crystal, system, functional, remark, result
bare Ru(0001) surface, "O atom (bonded to C and Hf) of intact adsorbed Hf(OMe)4, θ = 0.99 nm⁻²", RPBE ΔSCF on r²SCAN+rVV10 geometries, not checked against measurements; the hole is probably overscreened in this small cell, "core-level O 1s binding-energy shift (relative to O bonded to C and Hf in gaseous Hf(OMe)4, after adding the adsorbate-free surface's work function) -0.58 eV"
Pbcn ZrO₂ (111) slab in vacuum (3 cation layers), "clean slab, indexed to a 5.0 × 5.6 × 5.2 Å bulk cell", r²SCAN+rVV10, "not checked against measurements; the Pbcn crystal isn't quite a minimum; the film left that phase as it relaxed, and what it became depends on the search", "cation interlayer distance d_1,2, counted from the surface and averaged over the two sides of the slab 2.862 Å"
"amorphous mixed oxide of indium, gallium and zinc in the atomic proportions 1:3:2", "Zn atom (bonded to 4 O; 2.92 Å from the defect) at interstitial H (charge -1; as H on metal; nearest metals In at 1.8 Å, Ga at 2.7 Å, Ga at 2.7 Å, Zn at 2.8 Å and Zn at 2.9 Å)", r2SCAN, "not checked against measurements; a learned potential made the glass; usually not the lowest form at this charge; without the cell's charged background, about 0.2 eV higher per unit of positive charge; with the core hole its sign may differ", "Zn 1s binding energy shift without final-state effects, relative to the Zn average in the defect-free film 0.21 eV; Zn 1s binding energy shift in the initial-state approximation, relative to the same atom without the defect 0.06 eV"
"single Sr atom on unsupported graphene with a six-carbon pore, one hexagon in size, whose 6 pore-edge atoms are substituted by O", -, r²SCAN+rVV10, this method missed its lab check, "Eb at the lowest-energy site, relative to the free atom (positive = bound) 2.55 eV; energy relative to bulk Sr at its deepest site -0.57 eV; energy of the most strongly bound site measured from the adatom state on the pristine sheet -1.29 eV"